Simulation summary

crystal & case & theory & remark & E$_{B}$(F 1s) (adsorbate-free surface E$_{vac}$ = 0, calibrated to one experimental line) [eV] \\
\hline
fluorinated m-HfO$_{2}$(001) with 7.6 bridging F/nm² & F atom (in C5HF6O2; bonded to C, and to Hf of the surface) of reacted hexafluoroacetylacetone (enol) (split into C5HF6O2 (on Hf) and H (on O)), θ = 0.95 nm⁻² & HSE06 ΔSCF on r2SCAN+rVV10 geometries & its lab check passed, but had no case like this; one of several forms of this termination; the surface is metastable, as it has a lower form; other products may be lower & 694.13 \\